Computed values

| Formula | Space group | Case | Functional | Remark | Axial ⁴⁷Ti hyperfine coupling b (A∥ = a + 2b) [MHz] |
|---|---|---|---|---|---|
| w-AlN | - | substitutional magnesium on the aluminum site paired with substitutional titanium on the aluminum site, charge -1, spin 1/2, about Cs symmetry, nucleus: Ti with 4 N at 1.90 to 2.09 Å, part of the defect and with the most spin | PBEsol on HSE06 geometries | transition-metal guests' couplings missed their lab check; the orbital term is left out, and may be large | 13.7 |
| ZrHfO4 | Pc | substitutional titanium on the hafnium site paired with hydrogen at an interstitial site, polar orthorhombic phase, Hf and Zr in alternate (001) planes, charge -3, spin 1, about C1 symmetry, nucleus: Ti with 7 O at 2.18 to 2.42 Å, part of the defect and with the most spin | HSE06 | transition-metal guests' couplings missed their lab check; the orbital term is left out, and may be large | -2.00 |
| monoclinic HfO2 | P21/c | substitutional barium on the hafnium site paired with substitutional titanium on the hafnium site, charge -3, spin 1/2, about C1 symmetry, nucleus: Ti with 6 O at 1.83 to 2.24 Å, part of the defect and with the most spin | DD-PBE0 on HSE06 geometries | transition-metal guests' couplings missed their lab check; the orbital term is left out, and may be large | 17.5 |